Calculated properties

We ran transition-state theory on r2SCAN+rVV10 on MoCl5 adsorbed on a full inhibitor layer of 1,2-ethanedithiol (bound by ethanedithiol → C2H4* + 2 S* + H2; 2.0 per nm²), less one molecule per cell, on pristine W(110) (surface cell area 1.48 nm², p = 10 Pa) (remark: not checked against measurements; the inhibitors move aside, over an unknown barrier; with estimated vibrations) and found that its log10(equilibrium coverage) of the molecularly adsorbed species at 400 °C, as a fraction of sites and with reactions neglected is 0.0.
When Mo(CO)6 adsorbed on a full inhibitor layer of CF3COOH (bound by CF3COOH + OH* → C2O2F3* + H2O; 3.4 per nm²), less one molecule per cell, on OH-terminated amorphous SiO2 (4.1 OH nm⁻²) (surface cell area 1.45 nm², p = 10 Pa) is calculated with transition-state theory on ωB97M-V//r2SCAN+rVV10 (remark: not checked against measurements; one patch of a glass that a learned potential made; the slab has a lower form; with estimated vibrations), the log10(equilibrium coverage) of the molecularly adsorbed species at 250 °C, as a fraction of sites and with reactions neglected is -6.7.
We ran transition-state theory on r2SCAN+rVV10 on tetraisopropoxohafnium adsorbed on a full inhibitor layer of aniline (bound by aniline → C6H6N* + ½ H2; 1.9 per nm²), less one molecule per cell, on pristine Ru(0001) (surface cell area 1.57 nm², p = 10 Pa) (remark: not checked against measurements; with estimated vibrations) and found that its log10(equilibrium coverage) of the molecularly adsorbed species at 250 °C, as a fraction of sites and with reactions neglected is 0.0.
When tetrakis(dimethylamido)hafnium adsorbed on a full inhibitor layer of 2,2,6,6-tetramethyl-3,5-heptanedione (enol) (bound by Hthd + NH2* → C11H19O2* + NH3; 1.7 per nm²) on a-Si3N4 surface bearing 4.3 NH2 groups and 4.3 NH groups per nm² (surface cell area 1.16 nm², p = 10 Pa) is calculated with transition-state theory on ωB97M-V//r2SCAN+rVV10 (remark: not checked against measurements; one patch of a glass that a learned potential made; the slab has a lower form; with estimated vibrations), the log10(equilibrium coverage) of the molecularly adsorbed species at 250 °C, as a fraction of sites and with reactions neglected is -8.5.